Simulation summary

bare ruthenium(0001), reaction [C4H6O2]H* + RuO4 → [C4H6O2]ORuO2(OH)* at a full inhibitor layer of butanoic acid (bound by nPrCOOH → C4H7O2* + ½ H2; 6.3 per nm²), less one molecule per cell,, 1.57 nm² supercell by optB88-vdW//r2SCAN+rVV10 (remark: not checked against measurements) -> ΔE_r for forming the adsorbed products from the non-interacting reactants -1.05 eV
amorphous MoO3 with 4.1 OH/nm² (model of the native oxide on Mo), reaction [C2H5O]* + HfCl4 → Cl* + [C2H5O]HfCl3 at a full inhibitor layer of ethanol (bound by EtOH + OH* → C2H5O* + H2O; 3.4 per nm²), less one molecule per cell,, 1.46 nm² supercell by ωB97M-V//r2SCAN+rVV10 (remark: not checked against measurements; in the adsorbed product the ligand only bridges to the surface; one patch of a glass that a learned potential made; other bonds change too) -> ΔE_r for forming the adsorbed products from the non-interacting reactants -1.88 eV
NH2/NH-terminated amorphous Si3N4 (4.3 NH2/nm², 4.3 NH/nm²), reaction N-H* + NiCp2 → N-Ni(C5H5)* + CpH (NiCp2 = bis(cyclopentadienyl)nickel), 1.16 nm² supercell by r2SCAN+rVV10 (remark: not checked against measurements; its edge-sharing tetrahedra may be unusually reactive; one patch of a glass that a learned potential made; the slab has a lower form) -> ΔE_r for forming the adsorbed products from the non-interacting reactants 0.01 eV, energy of the separated products relative to the separated reactants 0.87 eV, reaction energy between isolated reactants and isolated products, surface annealed 0.62 eV, byproduct desorption energy, E_des 0.86 eV
bare TaN(100) (cubic, distorted), reaction Ru(EtCp)(dmpd) → C14H19Ru* + H* (by C-H scission, on the surface's metal atoms; Ru(EtCp)(dmpd) = (2,4-dimethylpentadienyl)(ethylcyclopentadienyl)ruthenium), 1.54 nm² supercell by rev-vdW-DF2//r2SCAN+rVV10 (remark: not checked against measurements; its electronic state is in doubt; other bonds change too; the ideal slab's distortion is peculiar to this cell) -> ΔE_r for forming the adsorbed products from the non-interacting reactants -2.14 eV
amorphous SiO2 with 4.1 OH per nm², reaction O-H* + Co(iPr-amd)2 → O-Co(iPr-amd)* + HiPr-amd (Co(iPr-amd)2 = bis(N,N'-diisopropylacetamidinato)cobalt), 1.45 nm² cell by ωB97M-V//r2SCAN+rVV10 (remark: not checked against measurements; its electronic state is in doubt; one patch of a glass that a learned potential made; the slab has a lower form) -> energy of the separated products relative to the separated reactants 0.03 eV
pristine (100) surface of TiN, reaction [C4H9S]* + AlHMe2 → Me* + [C4H9S]AlHMe (AlHMe2 = hydridodimethylaluminium) at a full inhibitor layer of butanethiol (bound by BuSH → C4H9S* + ½ H2; 5.6 per nm²), 1.78 nm² supercell by r2SCAN+rVV10 (remark: not checked against measurements; other bonds change too; the reference layer relaxed to a lower form) -> energy of the separated products relative to the separated reactants 1.18 eV
Al2O3 (amorphous, 7.2 surface F per nm²), reaction Ru(tmm)(CO)3 → Ru(tmm)(CO)2* + CO (Ru(tmm)(CO)3 = tricarbonyl(trimethylenemethane)ruthenium) at a full inhibitor layer of aniline (bound by aniline → aniline*; 0.9 per nm²), 1.11 nm² supercell by r2SCAN+rVV10 (remark: not checked against measurements; one patch of a glass that a learned potential made; the slab has a lower form) -> ΔE_r for forming the adsorbed products from the non-interacting reactants 0.84 eV, energy of the separated products relative to the separated reactants 1.08 eV
wurtzite CoO(0001) with 5.7 bridging OH per nm² (a model of native cobalt oxide), reaction [C4H9O3P]H* + MoCl5 → [C4H9O3P]MoCl4* + HCl at a full inhibitor layer of butylphosphonic acid (bound by BuPO3H2 → PC4H10O3* + H*; 2.8 per nm²), 1.40 nm² supercell by rev-vdW-DF2//r2SCAN+rVV10 (remark: not checked against measurements; a chelated product may be lower; this method nearly closes the oxide's gap) -> ΔE_r for forming the adsorbed products from the non-interacting reactants -1.00 eV
bare molybdenum(110), reaction C8H20NSi* → CH2* + C7H18NSi* at a full inhibitor layer of butyl(dimethylamino)dimethylsilane (bound by SiMe2(nBu)(NMe2) → SiC8H20N* + ½ H2; 2.0 per nm²), 1.54 nm² supercell by RPBE//r2SCAN+rVV10 (remark: r2SCAN+rVV10 missed its lab check on layers' densities and losses; the products may lie far above their lowest places) -> reaction energy before product desorption 0.20 eV
amorphous HfO2 with 6.7 OH per nm², reaction OH* + OctPO3H2 → C8H18O3P* + H2O (with further changes of bonds; OctPO3H2 = octylphosphonic acid), 2.39 nm² cell by optB88-vdW//r2SCAN+rVV10 (remark: not checked against measurements; one patch of a glass that a learned potential made; the gaseous product is hardly bound there) -> ΔE_r for forming the adsorbed products from the non-interacting reactants -2.32 eV
bare tungsten(110), reaction [C6H5N]H* + MoO2(acac)2 → [C6H5N]MoO2(acac)* + Hacac (MoO2(acac)2 = bis(acetylacetonato)dioxomolybdenum) at a full inhibitor layer of aniline (bound by aniline → C6H6N* + ½ H2; 2.7 per nm²), 1.48 nm² supercell by optB88-vdW//r2SCAN+rVV10 (remark: not checked against measurements) -> ΔE_r for forming the adsorbed products from the non-interacting reactants -1.87 eV, energy of the separated products relative to the separated reactants -1.33 eV
Si(100)-(2×1), with one H on each dimer atom, carrying the product of Si-H* + Ru(dmpd)2 → Si-Ru(dmpd)* + Hdmpd (with further changes of bonds), reaction RuH(dmpd)* + H2 → RuH2* + Hdmpd, 1.18 nm² supercell by rev-vdW-DF2//r2SCAN+rVV10 (remark: not checked against measurements; other bonds change too; the precursor's own reaction is doubtful) -> ΔE_r for forming the adsorbed products from the non-interacting reactants 0.05 eV, energy of the separated products relative to the separated reactants 1.76 eV, byproduct desorption energy, E_des 1.71 eV
Si0.5Ge0.5(100) with Si-OH and Ge-H on every dimer, zigzagging between the two sides of the row, reaction Ge-H* + MoO2Cl2 → Ge-MoO2Cl* + HCl, 1.22 nm² supercell by rev-vdW-DF2//r2SCAN+rVV10 (remark: not checked against measurements; one random arrangement of the alloy; other bonds change too) -> ΔE_r for forming the adsorbed products from the non-interacting reactants -0.20 eV, energy of the separated products relative to the separated reactants 0.32 eV, byproduct desorption energy, E_des 0.52 eV
bare Cu(111), reaction C8H18O3P* → C8H17* + HO3P* at a full inhibitor layer of octylphosphonic acid (bound by OctPO3H2 → PC8H18O3* + ½ H2; 5.4 per nm²), 1.48 nm² cell by optB88-vdW//r2SCAN+rVV10 (remark: r2SCAN+rVV10 missed its lab check on layers' densities and losses; other bonds change too; the products may lie far above their lowest places) -> reaction energy before product desorption 2.37 eV
bare platinum(111), reaction Ru(EtCp)(dmpd) → Ru(EtCp)* + dmpd* (Ru(EtCp)(dmpd) = (2,4-dimethylpentadienyl)(ethylcyclopentadienyl)ruthenium), 1.07 nm² supercell by rev-vdW-DF2//r2SCAN+rVV10 (remark: not checked against measurements; its electronic state is in doubt) -> ΔE_r for forming the adsorbed products from the non-interacting reactants -2.72 eV
clean CoSi2(111) terminated by a Si-Co-Si trilayer, reaction HfCl4 → HfCl3* + Cl* at a full inhibitor layer of (dimethylamino)trimethylsilane (bound by SiMe3(NMe2) → SiC5H14N* + H*; 2.7 per nm²), less one molecule per cell,, 1.10 nm² supercell by rev-vdW-DF2//r2SCAN+rVV10 (remark: not checked against measurements) -> ΔE_r for forming the adsorbed products from the non-interacting reactants -0.78 eV
NH2/OH/NH-terminated amorphous Si2N2O (1.7, 3.4 and 3.4 groups/nm², respectively), reaction Ru(PhEt)(Et-chd) → Ru(PhEt)* + Et-chd (Ru(PhEt)(Et-chd) = (1-ethyl-1,4-cyclohexadiene)(ethylbenzene)ruthenium), 1.18 nm² supercell by rev-vdW-DF2//r2SCAN+rVV10 (remark: not checked against measurements; its edge-sharing tetrahedra may be unusually reactive; one patch of a glass that a learned potential made; the slab has a lower form) -> energy of the separated products relative to the separated reactants 1.81 eV
bare Co(0001), reaction [C4H9O3P]H* + MoCl5 → [C4H9O3P]MoCl4* + HCl at a full inhibitor layer of butylphosphonic acid (bound by BuPO3H2 → PC4H10O3* + ½ H2; 5.4 per nm²), less one molecule per cell,, 1.47 nm² cell by optB88-vdW//r2SCAN+rVV10 (remark: not checked against measurements; its electronic state is in doubt) -> ΔE_r for forming the adsorbed products from the non-interacting reactants -0.61 eV